Formula & Space group & Case & Theory & Remark & Shortest C–B bond length at the defect (64-site supercell, single k-point) [Å] & Average C–B bond length over 3 neighbors, defect's C with the longer nearest-B distance, 64-site supercell, single k-point [Å] \\
\hline
cubic boron arsenide & F-43m & carbon replacing arsenic paired with carbon replacing arsenic (C_As–C_As), defect charge 0, Cs point symmetry & PBEsol at r²SCAN's lattice & the structure may be metastable in r2SCAN; further local modes may be missing & 1.604 & 1.622 \\